Calculated properties

compound & space group & system & method & remark & γ_surf [J/m²] \\
\hline
Ru4Ir4Co & I4/mmm & (110) facet, slab thickness = 11.3 Å & HSE06 & doubtful: it includes the strain energy of another functional's geometry & 3.63 \\
Hf2Si & P-62m & (10-10) facet, slab thickness = 18.8 Å & r2SCAN & - & 2.27 \\
LaNiGeN & P4/nmm & (100) facet, slab thickness = 5.7 Å & HSE06 & doubtful: it includes the strain energy of another functional's geometry & 1.37 \\
In5P2As2Sb & Cm & (010) facet, slab thickness = 6.5 Å & r2SCAN+SOC & doubtful: it includes the strain energy of another functional's geometry & 0.61 \\
FeCo3Pd3 & Imm2 & (100) surface, 4.0 Å film & HSE06 & doubtful: it includes the strain energy of another functional's geometry & 1.67 \\
RaBe2P2 & I4/mmm & (100) surface, 7.5 Å film & HSE06 & - & 0.72 \\
Ni2CuIn & I-4m2 & (100) facet, slab thickness = 9.3 Å & r2SCAN & - & 1.66 \\
Mo2Al & P-3m1 & (10-11) surface, 4.4 Å film & r2SCAN+SOC & doubtful: it includes the strain energy of another functional's geometry & 2.46 \\